According to RPBE ΔSCF on r2SCAN+rVV10 geometries, a surface Co atom (bonded to 9 Co, and to Zn of the adsorbate; level with the adsorbate-free surface's top heavy atom; one of 3 alike) beside the adsorbed product of the step ZnEt2 → ZnEt* + Et* on bare Co(0001) slab (adsorbed at a surface density of 1.19 × 10¹⁴ per cm²) (remark: its lab check passed, but had no case like this; the product may have lower forms; about the mean of a spin-split line) has a core-level Co 2p3/2 binding-energy shift (relative to the substrate's own line) of -0.11 eV.